Calculated properties

Q: What does r2SCAN+rVV10 give for iodine(I) bromide (IBr) (space group Cmcm, #63)?
A: The density is 4.71 g/cm³, the energy above competing phases is -30 meV/atom and the cohesive energy is 1.54 eV/atom.
When IBr (Cmc21) is measured, the density is 4.415 g/cm³ (273 K).

Task: estimate the r2SCAN+rVV10 result for rubidium tribromide (RbBr3) (space group C2/m, #12).
Answer: density 3.77 g/cm³ and cohesive energy 2.32 eV/atom

Task: estimate the DFT-r2SCAN result for Sr2Ga2S (space group R-3m, #166).
Answer: density 4.35 g/cm³, energy above competing phases 31 meV/atom, cohesive energy 3.76 eV/atom and states at Fermi level 0.27 per eV per atom

Q: What does r2SCAN+rVV10 give for Tl2Ge2Te3 (space group C2)?
A: The density is 7.14 g/cm³, the energy above competing phases is 91 meV/atom and the cohesive energy is 3.03 eV/atom.

Q: What does r2SCAN+rVV10 give for ZrTaTe6 (space group P-1, #2)?
A: The density is 7.60 g/cm³, the energy above competing phases is 23 meV/atom, the cohesive energy is 4.23 eV/atom and the states at Fermi level is 0.24 per eV per atom.

Q: What does DFT-r2SCAN give for ThSn4Sb5 (space group R-3m, #166)?
A: The density is 7.18 g/cm³, the energy above competing phases is 159 meV/atom, the cohesive energy is 3.30 eV/atom and the states at Fermi level is 0.63 per eV per atom.

Task: estimate the DFT-r2SCAN result for BaIr2BP (space group P4/nmm, #129).
Answer: density 10.01 g/cm³, energy above competing phases -3 meV/atom, cohesive energy 5.97 eV/atom and states at Fermi level 0.42 per eV per atom

Task: estimate the r2SCAN+rVV10 result for GaGeS3 (space group R-3, #148).
Answer: density 3.92 g/cm³ and cohesive energy 3.76 eV/atom